Computed values

Q: What does r2SCAN ΔSCF on r2SCAN+rVV10 geometries give for a C atom (in C3H8HfN; bonded to 3 H and N) of the adsorbed product of the step O-H* + (O)2Hf(NEtMe)2* → (O)3Hf(NEtMe)* + HNEtMe (earlier: Hf(NEtMe)4 binds at O-H and loses NEtMe as HNEtMe, then the grafted group loses NEtMe as HNEtMe to another O-H) on hydroxylated m-HfO2(001) slab with 7.6 bridge-bonded OH per nm² of surface (coverage = 0.95/nm2) (remark: not checked against measurements; the product may have lower forms)?
A: The C 1s CLS referenced to C bonded to 3 H and N in free Hf(NMeEt)4, average of 4 like atoms is 0.11 eV, the ΔE_IS(C 1s) relative to C bonded to 3 H and N in gaseous Hf(NEtMe)4, averaged over 4 such atoms is 0.69 eV and the ΔE_FS for C 1s relative to C bonded to 3 H and N in gaseous Hf(NEtMe)4, mean of 4 such atoms is -0.58 eV.

Task: estimate the DFT (PBEsol) result for the band of the bend of OH bonded to Al (mixed with the Al-O stretch of O bonded to two Al and Hf; one mode per cell) at the reacting site after the step O-H* + HfCl4 → O-HfCl3* + HCl on amorphous Al2O3 with 7.2 OH per nm² (1.1 nm² cell) (remark: not checked against measurements; one small patch, and a learned potential made the glass; other bonds also changed, which the equation doesn't show; the product may have lower forms).
Answer: absolute IR intensity A per cell (E-field perpendicular to the surface) 98 km/mol

Task: estimate the rev-vdW-DF2//r2SCAN+rVV10 result for the reaction InMe3 → InMe2* + Me* (dissociative adsorption) on bare monoclinic ZrO2(-111) (1.33 nm² cell) (remark: not checked against measurements).
Answer: initial-state adsorption energy ΔE_ads (negative if energetically favourable) -1.18 eV, product energy relative to the isolated reactants -1.00 eV and reaction energy from the separated reactants to the product, at the best site found -1.04 eV

Q: What does ωB97M-V//r2SCAN+rVV10 give for Pt(MeCp)Me3 adsorbed on a free monolayer of WSe2 (adsorbed without dissociation, 0.66/nm²) (remark: not checked against measurements)?
A: The E_ads (negative for stable adsorption) is -0.70 eV.

Q: What does r2SCAN ΔSCF give for an In atom (neighbours O at 2.08, 2.12, 2.17, 2.20, 2.21 and 2.62 Å; nearest metal Ga at 3.13 Å; 2.52 Å from the defect) at an O vacancy (charge +2; the missing O was bonded to 3 In and 1 Ga; nearest metals In at 2.4 Å, Ga at 2.5 Å, In at 2.5 Å, In at 2.6 Å and Ga at 3.3 Å) in amorphous In-Ga oxide (In:Ga = 2:1) (remark: not checked against measurements; a learned potential made the glass; includes a lasting rearrangement of the glass; without the cell's charged background, about 0.2 eV higher per unit of positive charge)?
A: The In 3d chemical shift in binding energy, referenced to the average of all In sites in the defect-free film is 0.05 eV.

Task: estimate the finite-field PBEsol result for those unreacted O-H bonds that were held in place (4 per cell) around the step O-H* + MoO2Cl2 → O-MoO2Cl* + HCl on hydroxylated bixbyite In2O3(111) surface with 3.4 bridging OH/nm² (1.8 nm² surface cell) (remark: not checked against measurements; noisy force constants; the product may have lower forms; each bond is taken as a local mode).
Answer: total IR absorption intensity of these bonds' stretches in the step's product state (E-field along the surface normal) 56 km/mol

Q: What does r2SCAN with semicore states give for an O atom (bonded to 4 In at 2.17 to 2.28 Å) in amorphous oxide with a metal composition of In:Ga:Zn = 10:1:1 (sample 6, generated by quenching, no defect introduced) (remark: such values missed their lab check; a learned potential made the glass)?
A: The nuclear quadrupole coupling constant C_Q of ¹⁷O is -2.00 MHz.

Task: estimate the HSE06 on r2SCAN+rVV10 geometries result for Sr-site-substituted SrTiO3 in the perovskite structure (4 Ca per 8 f.u.) ((111) epilayer at -2% biaxial strain, single SQS cell of P1 symmetry) (remark: not checked against measurements).
Answer: calculated E_gap 3.7 eV

Task: estimate the r2SCAN+rVV10 result for the reaction Hf* + 4 F* + 2 HI(g) → Hf vacancy + HfF2I2(g) + 2 HF(g) at a top Hf atom (originally bonded to 6 F) on glassy HfOF2 (1.39 nm² supercell) (remark: this method missed its lab check on which materials etch; one site of one small amorphous model).
Answer: ΔE_overall per atom removed 3.59 eV

Q: What does PBEsol on r2SCAN geometries give for an O vacancy (4.3 Å into the monoclinic HfO2(010) from the electrode's outer plane; nearest its centre are Hf at 2.1 Å, Hf at 2.2 Å and Hf at 2.2 Å) in a stack of monoclinic HfO2(010) between Mo(110) electrodes with 5.6 more O per nm² (remark: atoms' shifts narrowly missed their lab check; one small model of the interface; a lower structure may be missing)?
A: The defect-induced O 1s core-level binding-energy shift without final-state effects, for an individual atom 2.5 Å from the defect centre is 0.16 eV, the mean defect-induced chemical shift of the oxygen 1s binding energy (initial state, 2 atoms at 2.6 Å from the defect centre) is 0.11 eV, the mean defect-induced chemical shift of the oxygen 1s binding energy (initial state, 2 atoms at 2.9 Å from the defect centre) is 0.03 eV, the defect-induced O 1s core-level binding-energy shift without final-state effects, for an individual atom 3.3 Å from the defect centre is -0.02 eV, the mean defect-induced chemical shift of the oxygen 1s binding energy (initial state, 2 atoms at 3.5 Å from the defect centre) is -0.01 eV and the defect-induced O 1s core-level binding-energy shift without final-state effects, for an individual atom 3.6 Å from the defect centre is 0.01 eV.

Task: estimate the DFT (r2SCAN) result for a Si antisite on the Hf site neighboring a P substitutional on Si in zircon-type hafnium(IV) silicate (charge +1, atom: P with 4 O at 1.51 to 1.56 Å, part of the defect).
Answer: net Bader charge on P in the ground state 3.77 e

Q: What does ωB97X-D3(BJ) give for gaseous Pt(MeCp)Me2(NH2) (name: amidodimethyl(methylcyclopentadienyl)platinum)?
A: The zero-point energy is 5.810 eV.

Task: estimate the RPBE//rev-vdW-DF2 result for the reaction Sc(Me-amd)Cp2* → Sc(CH3NC(CH3)NCH2)Cp2* + H* on Al/Sc-terminated Al3Sc(111) precovered with 3.4 C2H5 per nm² (2.03 nm² cell, Me-amd: N,N'-dimethylacetamidinate) (remark: it binds differently on the clean surface).
Answer: transition-state energy relative to that on the clean surface, both referenced to the gas phase 0.83 eV

Task: estimate the transition-state theory on RPBE with r2SCAN+rVV10's prefactor result for a single Ta adatom on bare NiAl(110) (remark: the same calculation in r2SCAN+rVV10 missed its lab check on barriers).
Answer: adatom hop rate per path along the easy diffusion direction at 25 °C 3.3 s⁻¹, adatom hop rate per path along the easy diffusion direction at 100 °C 1000 s⁻¹, adatom hop rate per path along the easy diffusion direction at 250 °C 700000 s⁻¹ and adatom hop rate per path along the easy diffusion direction at 400 °C 2.6e+07 s⁻¹

Q: What does r2SCAN+rVV10 give for the band of the umbrella of SiH3 bonded to Si (mixed with the umbrella of SiH3 bonded to Ge; one mode per cell) at the reacting site after the step Si2H6(g) → SiH3* + SiH3* (at two bonded surface atoms (bare Si and bare Ge)) on Si(110) surface with all other sites capped by H (1.3 nm² surface cell) (remark: the product may have lower forms)?
A: The contrib. of named motion to band is 61 %.

Q: What does r2SCAN with semicore states give for an O atom (bonded to 2 Ga and 1 Zn at 1.80 to 1.95 Å) in amorphous gallium-zinc oxide (1:1 Ga:Zn) (sample 3, generated by quenching, no defect introduced) (remark: such values missed their lab check; a learned potential made the glass)?
A: The nuclear quadrupole coupling constant C_Q of ¹⁷O is 5.19 MHz.